* tungsten disulfide, nanosheet: PBE+D3(BJ) E$_{vac}$ − E$_{VBM}$ 5.7 eV